Simulation summary

At the HISS level, zinc substituting for aluminum near the interface of amorphous Al2O3 on amorphous InGaZn4O7 (site in the amorphous InGaZn4O7 film, 0.4 Å off interface 1, CN = 5 (O)) (remark: one site in one model; shallow levels aren't counted) shows a stable charge state at the VBM of amorphous InGaZn4O7 of 0.00 e and an equilibrium defect charge in the n-type limit, EF = EC of amorphous InGaZn4O7 of -1 e.
According to DFT-HSE06, V_O + N near the interface of a-HfO2 on a-InGaZn4O7 (z = 1.0 Å into amorphous HfO2, with z = 0 at interface 1) (remark: one site in one model; shallow levels aren't counted; a nearby site is lower; a lower state of another sort isn't counted; includes a wider rearrangement of the stack) has a stable charge state at the VBM of amorphous InGaZn4O7 of 3 e and an equilibrium defect charge in the n-type limit, EF = EC of amorphous InGaZn4O7 of -1 e.